First-principles data

We ran r2SCAN+rVV10 on a freestanding (0001)-oriented film of wurtzite GaN (P63mc, 6 cation layers thick) (2×2 supercell, 3 NH2⁻ adsorbed on the positive surface and as many H⁺ on the negative surface per 35 Å² cell) (remark: not checked against measurements) and found that its longitudinal surface stress along the 6.37 Å edge of the surface cell (negative if compressive) is 0.05 N/m, its τ_⊥ (surface stress normal to the 6.37 Å cell edge, tension positive) is 0.82 N/m and its absolute in-plane shear surface stress parallel to the 6.37 Å cell edge is 0.67 N/m.